DFT results

BaSrICl3 [R3m, rhombohedral] by DFT-PBEsol (remark: doubtful) → hole effective mass (harmonic mean over directions) 1.867 m₀
WPd4 [I4/m], on the lattice of WNi4 by DFT-r2SCAN → bulk resistivity × MFP, c direction 8.587 10⁻¹⁶ Ω m²
B8 barium oxide, biaxially strained by -1% in the (10-10) plane by DFT-PBEsol → volume 19.6 Å^3/atom
SrPtH4 [Immm, orthorhombic] by r2SCAN+D3(BJ) → mean electronic dielectric constant ε∞ 4.943, n_avg (long-wavelength limit, mean over directions) 2.223
Hf2CdC [R-3m, rhombohedral] by PET-OMat-S (machine-learned potential) → volume 17.7 Å^3/atom
Ca3Ga2As4 [C2/c, monoclinic] by r2SCAN+SOC → calculated bandgap 0.93 eV
Zr3Hf3Ge2Si [P-62m, hexagonal] by r2SCAN+SOC → calculated bandgap 0.00 eV
La4As [Pm-3m, cubic] by SevenNet-0 (machine-learned potential) (remark: without LO-TO splitting) → highest phonon wavenumber at q = 0 (without LO–TO splitting) 163 cm^-1